Cd2In2O5 (space group R3m, #160) was studied in sX-LDA, where its calculated Eg equals 1.48 eV.